Crystal, Case, Method, Remark, Result
"Si(100)-(2×1), with one H on each dimer atom", "reaction Si-H* + Ru(dmpd)2 → Si-Ru(dmpd)* + Hdmpd (with further changes of bonds; Ru(dmpd)2 = bis(2,4-dimethylpentadienyl)ruthenium), 1.18 nm² cell, gas at 10 Pa", transition-state theory on HSE06-D3(BJ)//r²SCAN+rVV10, r2SCAN+rVV10 missed its lab check on sticking probabilities; a lower path may exist; crowded by its periodic images; other bonds change too; the saddle may be that of another motion; with estimated vibrations, "base-10 logarithm of the per-site net rate in s⁻¹ at 150 °C, assuming no competing reactions -13.6; base-10 logarithm of the per-site net rate in s⁻¹ at 250 °C, assuming no competing reactions -11.7; base-10 logarithm of the per-site net rate in s⁻¹ at 350 °C, assuming no competing reactions -10.4; base-10 logarithm of the per-site net rate in s⁻¹ at 450 °C, assuming no competing reactions -9.4"
Si0.5Ge0.5(100)-(2×1):Cl (1 Cl per dimer atom), "reaction Cl* + SiH2Cl2 → H* + SiHCl3, 1.22 nm² cell, gas at 10 Pa", transition-state theory on HSE06-D3(BJ)//r²SCAN+rVV10, r2SCAN+rVV10 missed its lab check on sticking probabilities; one random arrangement of the alloy, "base-10 logarithm of the per-site net rate in s⁻¹ at 150 °C, assuming no competing reactions -12.8; base-10 logarithm of the per-site net rate in s⁻¹ at 250 °C, assuming no competing reactions -10.3; base-10 logarithm of the per-site net rate in s⁻¹ at 350 °C, assuming no competing reactions -8.7; base-10 logarithm of the per-site net rate in s⁻¹ at 450 °C, assuming no competing reactions -7.4"
Cu(111) (clean surface), "reaction SiH(NMe2)3 → Si(NMe2)3* + H* (SiH(NMe2)3 = tris(dimethylamino)silane), 0.88 nm² cell, gas at 10 Pa", transition-state theory on optB88-vdW//r²SCAN+rVV10, r2SCAN+rVV10 missed its lab check on sticking probabilities; assumes that the H is carried off, "base-10 logarithm of the per-site net rate in s⁻¹ at 150 °C, assuming no competing reactions 4.3; base-10 logarithm of the per-site net rate in s⁻¹ at 250 °C, assuming no competing reactions 3.7; base-10 logarithm of the per-site net rate in s⁻¹ at 350 °C, assuming no competing reactions 2.9; base-10 logarithm of the per-site net rate in s⁻¹ at 450 °C, assuming no competing reactions 2.2"
Ru(0001) (clean surface), "reaction [C5H6O2]H* + Hf(OtBu)4 → [C5H6O2]Hf(OtBu)3* + tBuOH (Hf(OtBu)4 = tetrakis(tert-butoxo)hafnium) at a full inhibitor layer of acetylacetone (enol) (bound by Hacac → C5H7O2* + ½ H2; 2.5 per nm²), less one molecule per cell,, 1.57 nm² cell, gas at 10 Pa", transition-state theory on optB88-vdW//r²SCAN+rVV10, not checked against measurements; an unconfirmed saddle; the separated products may be too high; with estimated vibrations, "base-10 logarithm of the per-site net rate in s⁻¹ at 150 °C, assuming no competing reactions 3.6; base-10 logarithm of the per-site net rate in s⁻¹ at 250 °C, assuming no competing reactions 2.3; base-10 logarithm of the per-site net rate in s⁻¹ at 350 °C, assuming no competing reactions 1.1"
amorphous Al2O3 with 7.2×10¹⁴ OH/cm², "reaction O-H* + MoO2Cl2 → O-MoO2Cl* + HCl at a full inhibitor layer of 1-octanethiol (bound by OctSH + OH* → C8H17S* + H2O; 4.5 per nm²), less one molecule per cell,, 1.11 nm² cell, gas at 10 Pa", transition-state theory on rev-vdW-DF2//r²SCAN+rVV10, not checked against measurements; one patch of a glass that a learned potential made; the slab has a lower form; with estimated vibrations, "base-10 logarithm of the per-site net rate in s⁻¹ at 250 °C, assuming no competing reactions -2.6; base-10 logarithm of the per-site net rate in s⁻¹ at 400 °C, assuming no competing reactions -2.1; base-10 logarithm of the per-site net rate in s⁻¹ at 550 °C, assuming no competing reactions -1.7"
amorphous HfO2 with 6.7×10¹⁴ OH/cm², "reaction O-H* + Hf(MeCp)2Me(OMe) → O-Hf(MeCp)2Me* + MeOH (Hf(MeCp)2Me(OMe) = methoxo(methyl)bis(methylcyclopentadienyl)hafnium) at a full inhibitor layer of trimethoxy(propyl)silane (bound by Si(nPr)(OMe)3 + H* → SiC5H13O2* + CH4O; 2.5 per nm²), less one molecule per cell,, 1.19 nm² cell, gas at 10 Pa", transition-state theory on HSE06-D3(BJ)//r²SCAN+rVV10, "not checked against measurements; from a constrained structure, not a true saddle; one patch of a glass that a learned potential made; the products lie above the transition state; the separated products may be too high; with estimated vibrations", "base-10 logarithm of the per-site net rate in s⁻¹ at 150 °C, assuming no competing reactions -11.9; base-10 logarithm of the per-site net rate in s⁻¹ at 250 °C, assuming no competing reactions -10.4; base-10 logarithm of the per-site net rate in s⁻¹ at 350 °C, assuming no competing reactions -9.3"
amorphous SiO2 with 4.1 OH per nm², "reaction [C5H9O2]* + Mo(CO)6 → [C5H9O2]Mo(CO)5* + CO at a full inhibitor layer of pivalic acid (bound by tBuCOOH + OH* → C5H9O2* + H2O; 2.8 per nm²), 1.45 nm² cell, gas at 10 Pa", transition-state theory on HSE06-D3(BJ)//r²SCAN+rVV10, not checked against measurements; one patch of a glass that a learned potential made; the slab has a lower form; with estimated vibrations, "base-10 logarithm of the per-site net rate in s⁻¹ at 150 °C, assuming no competing reactions -11.4; base-10 logarithm of the per-site net rate in s⁻¹ at 250 °C, assuming no competing reactions -9.2; base-10 logarithm of the per-site net rate in s⁻¹ at 350 °C, assuming no competing reactions -7.7"
W(110) (clean surface), "reaction benzotriazole → C6H5N3* (with its ring open), 1.13 nm² cell, gas at 10 Pa", transition-state theory on rev-vdW-DF2//r²SCAN+rVV10, this method missed its lab check on sticking probabilities, "base-10 logarithm of the per-site net rate in s⁻¹ at 150 °C, assuming no competing reactions 4.4; base-10 logarithm of the per-site net rate in s⁻¹ at 250 °C, assuming no competing reactions 4.3; base-10 logarithm of the per-site net rate in s⁻¹ at 350 °C, assuming no competing reactions 4.3; base-10 logarithm of the per-site net rate in s⁻¹ at 450 °C, assuming no competing reactions 4.3"